When an O vacancy with added H near the interface of amorphous La2O3 on amorphous SiO2 (2.4 Å into the amorphous La2O3 from interface 1) is calculated with hybrid DFT (HSE06) (remark: one site in one model; shallow levels aren't counted; the passivant doesn't stay bonded at the defect; includes a wider rearrangement of the stack; its depth differs with its charge), the lowest-formation-energy charge state with the Fermi level at the valence band edge of amorphous La<sub>2</sub>O<sub>3</sub> is 3 e and the q(E<sub>F</sub> = E<sub>CBM</sub>), a-La<sub>2</sub>O<sub>3</sub> is -1 e.
When an O vacancy near the interface of amorphous La2O3 on amorphous HfO2 (0.5 Å into the amorphous La2O3 from interface 1, at a site bonded to 1 Hf + 3 La) is calculated with TASK (remark: one site in one model; shallow levels aren't counted; a lower structure may be missing), the lowest-formation-energy charge state with the Fermi level at the valence band edge of amorphous La<sub>2</sub>O<sub>3</sub> is 2 e and the q(E<sub>F</sub> = E<sub>CBM</sub>), a-La<sub>2</sub>O<sub>3</sub> is -2 e.